Task: estimate the HSE result for a Fe atom occupying a Ga lattice site complexed with a Ca atom occupying a Ga lattice site in beta-gallia (most stable geometry for each charge state) (remark: the supercell may bias an open shell's anisotropy; not checked against measurements).
Answer: change in defect formation energy at -1.5% volumetric strain under hydrostatic deformation, charge state 0 189 meV, change in defect formation energy at +1.5% volumetric strain under hydrostatic deformation, charge state 0 -192 meV, ΔE_form (-2% biaxial strain, (001) plane, q = 0) 416 meV, ΔE_form (+2% biaxial strain, (001) plane, q = 0) -469 meV, formation energy relative to the unstrained crystal at -1% strain under [100] uniaxial stress, defect charge 0 79 meV and formation energy relative to the unstrained crystal at +1% strain under [100] uniaxial stress, defect charge 0 -83 meV

Q: What does HSE give for a N atom occupying a C lattice site complexed with a C-on-Si antisite in 3C-carborundum in F-43m, #216 (most stable geometry for each charge state) (remark: not checked against measurements)?
A: The ΔEf (q = +1, EF = E_VBM) at a hydrostatic volume change ΔV/V0 = -1.5% is -198 meV, the ΔEf (q = +1, EF = E_VBM) at a hydrostatic volume change ΔV/V0 = +1.5% is 190 meV, the formation energy relative to the unstrained crystal at -2% biaxial strain in the (001) plane, most stable orientation, defect charge +1, Fermi energy at the valence band edge is -285 meV, the formation energy relative to the unstrained crystal at +2% biaxial strain in the (001) plane, most stable orientation, defect charge +1, Fermi energy at the valence band edge is 466 meV, the strain-induced shift in formation energy for the lowest-energy defect orientation, uniaxial stress along [110], -1% strain, q = +1, EF = E_VBM is -98 meV and the strain-induced shift in formation energy for the lowest-energy defect orientation, uniaxial stress along [110], +1% strain, q = +1, EF = E_VBM is 50 meV.

Q: What does HSE give for a Zn atom occupying a Cu lattice site complexed with a Zn atom occupying a Cu lattice site in cuprite dicopper oxide (most stable geometry for each charge state) (remark: not checked against measurements)?
A: The change in defect formation energy at -1.5% volumetric strain under hydrostatic deformation, charge state 0 is 58 meV, the change in defect formation energy at +1.5% volumetric strain under hydrostatic deformation, charge state 0 is -67 meV, the E_f(ε) − E_f(0) for charge state q = 0, biaxial strain ε = -2% in the (001) plane, most favorable orientation is -6 meV, the E_f(ε) − E_f(0) for charge state q = 0, biaxial strain ε = +2% in the (001) plane, most favorable orientation is -83 meV, the strain-induced shift in formation energy for the lowest-energy defect orientation, uniaxial stress along [110], -1% strain, q = 0 is -3 meV and the strain-induced shift in formation energy for the lowest-energy defect orientation, uniaxial stress along [110], +1% strain, q = 0 is -31 meV.

Q: What does HSE give for a vacancy on the Al sublattice complexed with a N atom occupying an O lattice site in rhombohedral perovskite lanthanum aluminum oxide (most stable geometry for each charge state) (remark: rough, as the host's stress is far from linear; the pair may not be bound; the supercell may bias an open shell's anisotropy; not checked against measurements)?
A: The ΔEf (q = -3, EF = E_VBM) at a hydrostatic volume change ΔV/V0 = -1.5% is 209 meV, the ΔEf (q = -3, EF = E_VBM) at a hydrostatic volume change ΔV/V0 = +1.5% is -223 meV, the change in defect formation energy at +2% biaxial strain in the (001) plane for charge state -3, with the Fermi level at the VBM is -840 meV, the strain-induced shift in formation energy for the lowest-energy defect orientation, uniaxial stress along [100], -1% strain, q = -3, EF = E_VBM is -231 meV and the strain-induced shift in formation energy for the lowest-energy defect orientation, uniaxial stress along [100], +1% strain, q = -3, EF = E_VBM is -158 meV.

Q: What does HSE give for an interstitial H atom complexed with a N atom occupying a Te lattice site in zinc telluride (most stable geometry for each charge state) (remark: not checked against measurements)?
A: The change in defect formation energy at -1.5% volumetric strain under hydrostatic deformation, charge state 0 is -102 meV, the change in defect formation energy at +1.5% volumetric strain under hydrostatic deformation, charge state 0 is 94 meV, the E_f(ε) − E_f(0) for charge state q = 0, biaxial strain ε = -2% in the (001) plane, most favorable orientation is -139 meV, the E_f(ε) − E_f(0) for charge state q = 0, biaxial strain ε = +2% in the (001) plane, most favorable orientation is 105 meV, the strain-induced shift in formation energy for the lowest-energy defect orientation, uniaxial stress along [110], -1% strain, q = 0 is -56 meV and the strain-induced shift in formation energy for the lowest-energy defect orientation, uniaxial stress along [110], +1% strain, q = 0 is 1 meV.

Task: estimate the HSE result for an interstitial F atom complexed with substitutional Zn in elemental silicon (most stable geometry for each charge state) (remark: the spin is unsure).
Answer: ΔEf (q = +1, EF = E_VBM) at a hydrostatic volume change ΔV/V0 = -1.5% 153 meV, ΔEf (q = +1, EF = E_VBM) at a hydrostatic volume change ΔV/V0 = +1.5% -151 meV and strain-induced shift in formation energy for the lowest-energy defect orientation, uniaxial stress along [110], +1% strain, q = +1, EF = E_VBM -71 meV

Task: estimate the HSE result for a Ti atom occupying a Ge lattice site in α-quartz germanium oxide (most stable geometry for each charge state) (remark: not checked against measurements).
Answer: change in defect formation energy at -1.5% volumetric strain under hydrostatic deformation, charge state 0 40 meV, change in defect formation energy at +1.5% volumetric strain under hydrostatic deformation, charge state 0 -42 meV, ΔE_form (-2% biaxial strain, (001) plane, q = 0) 84 meV, ΔE_form (+2% biaxial strain, (001) plane, q = 0) -90 meV, strain-induced shift in formation energy for the lowest-energy defect orientation, uniaxial stress along [100], -1% strain, q = 0 0 meV and strain-induced shift in formation energy for the lowest-energy defect orientation, uniaxial stress along [100], +1% strain, q = 0 -25 meV

Task: estimate the HSE result for a vacancy on the O sublattice complexed with an Y atom occupying a Zr lattice site in hafnium zirconate in Pc, #7 (ordered alloy, lowest-energy configuration for each charge state) (remark: the supercell may bias an open shell's anisotropy; not checked against measurements).
Answer: change in defect formation energy at -1.5% volumetric strain under hydrostatic deformation, charge state 0 75 meV, change in defect formation energy at +1.5% volumetric strain under hydrostatic deformation, charge state 0 -77 meV, ΔE_form (-2% biaxial strain, (001) plane, q = 0) 67 meV, ΔE_form (+2% biaxial strain, (001) plane, q = 0) -91 meV, formation energy relative to the unstrained crystal at -1% strain under [100] uniaxial stress, defect charge 0 8 meV and formation energy relative to the unstrained crystal at +1% strain under [100] uniaxial stress, defect charge 0 -9 meV

Task: estimate the HSE result for substitutional Mo in diamond (carbon) (most stable geometry for each charge state).
Answer: ΔEf (q = -1, EF = E_VBM) at a hydrostatic volume change ΔV/V0 = -1.5% 635 meV, ΔEf (q = -1, EF = E_VBM) at a hydrostatic volume change ΔV/V0 = +1.5% -621 meV, formation energy relative to the unstrained crystal at -2% biaxial strain in the (001) plane, most stable orientation, defect charge -1, Fermi energy at the valence band edge 1217 meV, formation energy relative to the unstrained crystal at +2% biaxial strain in the (001) plane, most stable orientation, defect charge -1, Fermi energy at the valence band edge -1797 meV, strain-induced shift in formation energy for the lowest-energy defect orientation, uniaxial stress along [110], -1% strain, q = -1, EF = E_VBM 278 meV and strain-induced shift in formation energy for the lowest-energy defect orientation, uniaxial stress along [110], +1% strain, q = -1, EF = E_VBM -446 meV